Computed values

Task: estimate the r²SCAN result for Ho6Ni13Ga3 intermetallic in #166 (remark: 4f moments left out; the magnetic order is undecided).
Answer: net magnetic moment 0.00 μB/atom

Task: estimate the r²SCAN result for VCoP in P-62m.
Answer: volume 11.3 Å³/atom